formula  space group  theory  cell parameter a [Å]
Zr9CoNi6Tl14  #225  DFT-PBE  13.61